Calculated properties

Within HSE06, ScZnAlO$_{4}$ (11$\bar{2}$0) in R3m (8.0 Å thick) is found to have an ionization energy of 7.0 eV.
A Cd$_{Ca}$ center in hR6-CaSi$_{2}$ (1-in-8 replacement) was studied in PBEsol, where its DOS within ~0.4 eV of E$_{F}$ equals 0.217 states/eV per atom.
SrAgSeF in P4/nmm was studied in PBE, where its computed lowest direct bandgap equals 1.044 eV.
Within RPBE+D3, a P$_{Se}$ center (site 1 of 2) in KNaLi$_{2}$Se$_{2}$ in P4mm (6.25% P-doped, under +1% (001) epitaxial strain) is found to have a total magnetic moment per cell of 1 μ_B and a maximum local spin moment of 0.235 μ_B.
ordered Si$_{0.5}$Ge$_{0.5}$ in Pmma was studied in LDA, where its average volume per atom equals 21 Å3/atom.
Ru$_{2}$Al$_{3}$ in I4/mmm was studied in PBEsol, where its formation energy per atom equals -0.7 eV per atom.
phase III KNO$_{3}$ was studied in r2SCAN, where its formation energy per atom equals -1.1 eV per atom. In experiments on KNO3 (rhomb), the formation enthalpy is -494.5 kJ/mol (298 K).
Within SevenNet-0 (machine-learned potential), a neutral I interstitial in KI in Fm-3m (32-atom cell, K-rich) is found to have a formation energy of 3.5 eV.
Within PBE+D3, a neutral H$_{i}$ center in fluorite-type SrCl$_{2}$ in Fm$\bar{3}$m (24-atom host supercell) is found to have a total magnetic moment per cell of 1 μ_B and a maximum local spin moment of 0.735 μ_B.
BiNbTe3Se in Pmn21 was studied in PBE+D3(BJ), where its DOS within ~0.4 eV of E$_{F}$ equals 0.492 states/eV per atom.
delafossite CuInO$_{2}$ (10$\bar{1}$0) (4.8 Å thick) was studied in PBE, where its vacuum work function equals 5.5 eV.
Within LDA, TiSi (100) in Cmmm (10.9 Å thick) (remark: doubtful: it includes the strain energy of another functional's geometry) is found to have a surface energy γ of 2.0 J/m².
Within LDA, hexagonal Na$_{3}$Bi in P6$_{3}$/mmc is found to have an average volume per atom of 29 Å3/atom.
Cd$_{3}$SeTe$_{2}$ in Cm was studied in revPBE+D3, where its computed max. energy gap near E$_{F}$ equals 0.636 eV and its computed highest occupied to lowest unoccupied eigenvalue gap equals 0.636 eV.
Within r2SCAN+rVV10, a neutral Al-on-In antisite in ZnAlInSe4 in I-4 (35-atom cell, from the pure elements) (remark: doubtful: it includes the strain energy of another functional's geometry) is found to have a formation energy of -0.7 eV.
Within PBEsol, TiPdGe (10$\bar{1}$0) in P$\bar{6}$2m (18.9 Å thick) is found to have a DOS within ~0.2 eV of E$_{F}$ of 0.513 states/eV per atom.